Within r²SCAN+rVV10, LiBaNpTe₃ in Cmcm, #63 is found to have an electron mass (along a) of 0.30 m_e, an electron mass (along b) of 0.60 m_e and an electron mass (along c) of 0.77 m_e.
Within r2SCAN, Ga5P3Te2S in Pmm2 is found to have a hole mass (along a) of 0.22 m_e, a hole mass (along c) of 0.83 m_e and a hole mass (along b) of 45 m_e.